Within r2SCAN meta-GGA, a (100)-oriented surface of W$_2$Nb$_5$ in I4/mmm (6.4 Å film) is found to have a work function of 3.74 eV.
The $\mathrm{Va_{Hf}}^{0}$ defect in HfZn$_2$O$_4$ in Imma (28-atom cell) was studied in HSE06 hybrid DFT, where its computed widest gap near the Fermi level equals 1.985 eV, its computed gap between filled and empty levels equals 0.000 eV, its net spin moment of the cell equals 4 μB and its largest spin moment on one atom equals 0.751 μB.